compound	symmetry	functional	net magnetization [μB/atom]
KO$_4$Tl$_2$V	P2$_1$/m, #11	r2SCAN+rVV10	0.0
Sillén-type BaBiBrO$_2$	Cmcm, #63	HSEsol	0.0